First-principles data

hexagonal Y2CuAs2 (P63/mmc), point defect La_Y, 1 in 12 | HSE06 hybrid DFT | electronic density of states near the Fermi level (within about 0.4 eV) 0.279 states/eV per atom
orthorhombic YScTi2V2Ir4 (C222) | vdW-DF3-opt2 | electronic density of states near the Fermi level (within about 0.4 eV) 0.809 states/eV per atom | mixing energy relative to YTiVIr2 and ScTiVIr2 in the I-4m2 structure 2.698 meV per atom
Ca2CuGe2 (C2/m), Hf substituting for Ca (11-fold site), 1 in 12 | BEEF-vdW | electronic density of states near the Fermi level (within about 0.4 eV) 0.301 states/eV per atom
BaLa2Co (R3m) | WC | electronic density of states near the Fermi level (within about 0.4 eV) 1.012 states/eV per atom
Ag2Al (Cm), neutral Ag vacancy (site 3 of 4), 36-atom cell | r²SCAN+D4 | electronic density of states near the Fermi level (within about 0.4 eV) 0.270 states/eV per atom
monoclinic NbTi5O12 (C2/m), point defect Va_O (q = 0) (site 1 of 5), 36-atom cell | r2SCAN meta-GGA | electronic density of states near the Fermi level (within about 0.4 eV) 0.428 states/eV per atom
MgRuAs (P4/nmm), neutral Ru vacancy, 24-atom cell | HISS | electronic density of states near the Fermi level (within about 0.4 eV) 0.350 states/eV per atom
L12 Fe3Ge, point defect Re_Fe, 8.33% Re | HSE06 hybrid DFT | electronic density of states near the Fermi level (within about 0.4 eV) 0.268 states/eV per atom | spin polarisation of the electronic states near the Fermi level -15.60 % | total spin magnetic moment of the cell 31.3 μ_B | max. atomic spin moment ms 3.061 μ_B
hexagonal ordered ScTe0.5Se0.5 (P63/mmc) | DFT (PBEsol) | electronic density of states near the Fermi level (within about 0.4 eV) 0.440 states/eV per atom | GH 44.53 GPa | VRH-averaged elastic modulus E 113.2 GPa | elastic constant C11 119.8 GPa | elastic constant C12 57.39 GPa | elastic constant C13 63.62 GPa
orthorhombic YbCuSb (Cmc21), point defect Sn_Sb, 1 in 8 | BEEF-vdW | electronic density of states near the Fermi level (within about 0.4 eV) 0.154 states/eV per atom
La3IrPd2Sn3 (P-62m), neutral Pd-on-La antisite, 27-atom cell | DFT (PBEsol) | electronic density of states near the Fermi level (within about 0.4 eV) 0.538 states/eV per atom
orthorhombic Sc5Ge2Te2 (Cmce), point defect Sc_Ge (q = 0), 36-atom cell | r2SCAN meta-GGA | electronic density of states near the Fermi level (within about 0.4 eV) 0.835 states/eV per atom
monoclinic CaZn3Ge2 (C2/m) | HSE06 hybrid DFT | electronic density of states near the Fermi level (within about 0.4 eV) 0.173 states/eV per atom
hexagonal ScCuGe (P-62m), point defect In_Ge (next to 6 Cu and 3 Sc), 16.7% In | HISS | electronic density of states near the Fermi level (within about 0.4 eV) 0.185 states/eV per atom
Ag3SnSe3 (R-3) | r²SCAN+SOC | electronic density of states near the Fermi level (within about 0.4 eV) 0.291 states/eV per atom
cubic Fe3Al (Fm-3m), point defect Ir_Fe (next to 8 Fe), 1 in 24 | r2SCAN meta-GGA | electronic density of states near the Fermi level (within about 0.4 eV) 0.769 states/eV per atom | spin polarisation of the electronic states near the Fermi level -56.08 % | total spin magnetic moment of the cell 58.62 μ_B | max. atomic spin moment ms 2.688 μ_B